(110)-oriented Y4AgIn surface (P4/mmm, No. 123), 5.0 Å thick film
functional: r2SCAN
average nearest-neighbor distance: 3.091 Å
film thickness (nucleus to nucleus): 2.799 Å
min. internuclear distance: 2.939 Å

(010)-oriented Cs2CaCd2S4 surface (C2/m, No. 12), 8.4 Å thick film
functional: LDA
remark: doubtful: it includes the strain energy of another functional's geometry
specific surface energy: 0.6 J/m²

Y2CuSe (Cmcm), (100) surface, 15.4 Å film
functional: vdW-DF3-opt1
work function Φ: 3.1 eV

(10-10)-oriented Cu2Si surface (P-62m, No. 189), 21.9 Å thick film
functional: r2SCAN
work function Φ: 4.7 eV

SrAuAg (Pnma, No. 62)
functional: HISS
remark: doubtful
electronic density of states near the Fermi level (within about 0.4 eV): 0.317 states/eV per atom

(100)-oriented LiBaBi surface (P4/nmm, No. 129), 10.0 Å thick film
functional: HISS
calculated min. direct gap: 1.150 eV

ZnAg2SiS4 (Fmm2)
functional: r2SCAN
cell volume per atom: 21 Å³/atom

SrNi6P2 (P4/mmm), neutral Ni interstitial, 36-atom cell
functional: r2SCAN
remark: doubtful
M_tot per cell: 6.598 μB

BaCa2MgSi2O8 (P-3, No. 147), Na_Ca, 1/6 substitution
functional: PBEsol
calculated largest energy gap near the Fermi level: 5.109 eV
calculated occupied-unoccupied gap: 0.000 eV

Ba2SrCu3As3 (R32, No. 155)
functional: PET-MAD-S 1.6 (machine-learned potential)
cell volume per atom: 24 Å³/atom

H2HgNCl (Pmma, No. 51)
functional: SG4
calculated electronic band gap: 2.6 eV

(100)-oriented PdAu2Al6 surface (Immm, No. 71), 8.5 Å thick film
functional: HSE06
remark: doubtful: it includes the strain energy of another functional's geometry
specific surface energy: 1.4 J/m²

Sc3CuZn2CdSi2 (Amm2, No. 38)
functional: vdW-DF-cx
electronic density of states near the Fermi level (within about 0.4 eV): 0.337 states/eV per atom

LaCoPdP2, (110) film, about 8 Å thick ({100} on the underlying tetragonal axes), with Fe for the outermost Co
functional: PBEsol
work function Φ: 3.9 eV

Ti6GeSi2 (P31m), Mn substituting for Ti (11-fold site), 1 in 18
functional: PBEsol
electronic density of states near the Fermi level (within about 0.4 eV): 0.729 states/eV per atom
spin polarisation near the Fermi level: 8.49 %
M_tot per cell: 1.418 μB
maximum atom-resolved spin moment: 2.196 μB

ScNbCo2Sb2 (Pmn21), (010) surface, 8.4 Å film
functional: SOGGA
electron affinity χ: 4.2 eV